According to r²SCAN, IrBiAc2O8 in P-1, triclinic has an energy above the hull (EAH) of 8 meV atom⁻¹, a cohesive energy (E_coh) of 5.39 eV/atom, a ρ of 8.33 g/cm3 and a ΔHf (incl. SOC) of -2.095 eV/atom.

At the r2SCAN+rVV10 level, BiLiFr2Br6 in Fm-3m, cubic shows an rms atomic displacement of francium per Cartesian direction at 298 K of 0.173 Å, an rms atomic displacement of lithium per Cartesian direction at 298 K of 0.200 Å, an rms atomic displacement of bismuth per Cartesian direction at 298 K of 0.119 Å and an rms atomic displacement of bromine per Cartesian direction at 298 K of 0.176 Å.

According to r2SCAN+U and HSE06, MnMgTeO6 in P312, trigonal has an electronic dielectric constant of 4.28, an ε_ionic of 6.84, an index of refraction of 2.07, a Δn of 0.395, a below-bandgap Fresnel reflectance of 0.121 and an electronic part of the polarisability (αel) of 12.1 Å³ per formula unit.

According to r²SCAN, spinel Cu2GeO4 in I41/amd, tetragonal (T = 300 K) has a median mean free path (MFP) of heat-conducting phonons of 70 nm, a v_median of heat-carrying phonons of 3.2 km s⁻¹ and a κ-weighted median phonon relaxation time of 20 ps.

At the r²SCAN level, NbPd4 in I4/m shows an a-axis resistivity at 300 K of 25 μΩ-cm and a resistivity parallel to c at 300 K of 25 μΩ-cm.

At the r2SCAN+rVV10 level, SnZnAg2Te2S2 in Fmm2, orthorhombic (T = 300 K) shows a phonon frequency below which 50% of the heat is carried of 31 cm^-1 and a phonon frequency below which 90% of the heat is carried of 83 cm^-1.

According to r2SCAN + SOC, holes in AgIn(SO4)2 in C2/m (remark: The holes are so heavy that they may hop rather than move in bands, which the calculation assumes) has a Seebeck coefficient S at T = 900 K and doping concentration 1e+18 cm⁻³ of 824 uV/K, a Seebeck coefficient S at T = 900 K and doping concentration 1e+19 cm⁻³ of 625 uV/K, a Seebeck coefficient S at T = 900 K and doping concentration 1e+20 cm⁻³ of 426 uV/K and a Seebeck coefficient S at T = 900 K and doping concentration 1e+21 cm⁻³ of 224 uV/K.

At the r2SCAN + SOC level, p-type conduction in BaVO6P in P21/c, monoclinic shows a Seebeck coefficient S at T = 300 K and doping concentration 1e+18 cm⁻³ of 656 uV/K, a Seebeck coefficient S at T = 300 K and doping concentration 1e+19 cm⁻³ of 458 uV/K, a Seebeck coefficient S at T = 300 K and doping concentration 1e+20 cm⁻³ of 263 uV/K and a Seebeck coefficient S at T = 300 K and doping concentration 1e+21 cm⁻³ of 90 uV/K.

According to r2SCAN + SOC, electron transport in Ca2Sr2P2O in I4/mmm, tetragonal has a (S²σ/τ)_max at T = 300 K of 2.9 ×10¹⁰ W/(m K² s), a (S²σ/τ)_max at T = 600 K of 7.7 ×10¹⁰ W/(m K² s) and a (S²σ/τ)_max at T = 900 K of 13 ×10¹⁰ W/(m K² s).

At the r²SCAN level, As2O5 in P41212, tetragonal (T = 600 K) shows a median mean free path (MFP) of heat-conducting phonons of 6.8 nm, a v_median of heat-carrying phonons of 2.9 km s⁻¹ and a κ-weighted median phonon relaxation time of 2.3 ps.

According to r²SCAN, InAuO2 in R-3m, rhombohedral (T = 600 K) has a lattice thermal conductivity along the a axis within a single 100 nm grain of 6.0 W/m·K, a phonon thermal conductivity in the b direction inside one 100 nm grain of 6.0 W/m·K and a lattice thermal conductivity κL of an individual 100 nm crystallite along the c axis of 9.1 W/m·K.

At the r2SCAN + SOC level, Cu2WSe4 in P-42m (remark: The undoped crystal's own electrons and holes change the coefficient by 10 μV/K or more up to 10¹⁸ per cm³ at 900 K, and the second set's often at heavier doping and lower temperature too. Those values hang on the gap, and on giving electrons and holes the same relaxation time. r2SCAN usually makes a gap too narrow. HSE06 gives these bands a gap of 1.59 eV) shows a σaa/τ at zero doping and T = 600 K of 0.00034 ×10¹⁸ per Ω m s, a σaa/τ at zero doping and T = 900 K of 0.019 ×10¹⁸ per Ω m s, a relaxation-time-normalized electrical conductivity of the undoped crystal parallel to the c axis at 600 K of 0.00034 ×10¹⁸ per Ω m s and a relaxation-time-normalized electrical conductivity of the undoped crystal parallel to the c axis at 900 K of 0.020 ×10¹⁸ per Ω m s.

At the r²SCAN level, HfZrAl4 in F-43m shows a (1/ρ)(dρ/dT) at 300 K of 0.38 % per K, a specific electrical resistance at 77 K of 3.9 μΩ-cm, a 300 K resistivity of a 8 nm line along the most conductive of the three axes of 120 μΩ-cm, a current-weighted average electron MFP ⟨ℓ⟩ at 300 K of 32 nm, a Drude relaxation time at 300 K of 62 fs and a κel at 300 K from the Wiedemann–Franz relation of 24 W/m·K.

At the r²SCAN level, Cu3Zn(OH)6Cl2 in R-3m shows an rms atomic displacement of copper per Cartesian direction at 298 K of 0.097 Å, an rms atomic displacement of zinc per Cartesian direction at 298 K of 0.101 Å, an rms atomic displacement of oxygen per Cartesian direction at 298 K of 0.099 Å, an rms atomic displacement of hydrogen per Cartesian direction at 298 K of 0.158 Å and an rms atomic displacement of chlorine per Cartesian direction at 298 K of 0.119 Å.

According to r2SCAN+U, Cu2Fe5(PO4)6 in P-1 has a theoretical smallest valence-to-conduction band separation at the same k-point of 0.60 eV.

According to HSE06 + SOC, electron transport in CdYbNa2Sb2 in Pmc21, orthorhombic has a (S²σ/τ)_max at T = 300 K of 8.4 ×10¹⁰ W/(m K² s), a (S²σ/τ)_max at T = 600 K of 28 ×10¹⁰ W/(m K² s) and a (S²σ/τ)_max at T = 900 K of 52 ×10¹⁰ W/(m K² s).